{"compound": "LiScO2", "space_group": "R-3m", "system": "(0001) surface", "method": "DFT (r2SCAN)", "γ_surf [J m-2]": 0.87}
{"compound": "Ga3CuIr2", "space_group": "C2, no. 5", "system": "(1 1 0) surface plane", "method": "DFT (r2SCAN)", "γ_surf [J m-2]": 1.41}
{"compound": "PtSr4BO3N", "space_group": "P4/nmm, no. 129", "system": "(1 1 2) surface plane", "method": "DFT-LDA", "γ_surf [J m-2]": 0.86}
{"compound": "HfScAgSe4", "space_group": "Imma, no. 74", "system": "(1 2 1) surface plane", "method": "DFT (r2SCAN)", "γ_surf [J m-2]": 0.57}
{"compound": "Sb7Te", "space_group": "P3m1, no. 156", "system": "(10-11) surface plane", "method": "DFT-LDA", "γ_surf [J m-2]": 0.34}
{"compound": "AlFe5B4", "space_group": "Pmmm, no. 47", "system": "(1 2 1) surface plane", "method": "DFT (r2SCAN)", "γ_surf [J m-2]": 2.52}
{"compound": "Au2Pt3Mg3B", "space_group": "Pmc21, no. 26", "system": "(0 3 1) surface plane", "method": "DFT (r2SCAN)", "γ_surf [J m-2]": 1.17}
{"compound": "BaPtSb", "space_group": "P63/mmc", "system": "(10-14) surface", "method": "DFT (r2SCAN)", "γ_surf [J m-2]": 0.63}
{"compound": "SbBF8", "space_group": "Cmcm, no. 63", "system": "(1 3 0) surface plane", "method": "r2SCAN+rVV10", "γ_surf [J m-2]": 0.13}
{"compound": "Ta2Ga3Ge", "space_group": "Amm2", "system": "(001) surface", "method": "DFT (r2SCAN)", "γ_surf [J m-2]": 1.55}
{"compound": "V3FeN4", "space_group": "P63/mmc, no. 194", "system": "(10-10) surface plane", "method": "DFT (r2SCAN)", "γ_surf [J m-2]": 2.68}
{"compound": "Co3Sc2Ge", "space_group": "P63/mmc, no. 194", "system": "(0001) surface plane", "method": "DFT (r2SCAN)", "γ_surf [J m-2]": 1.74}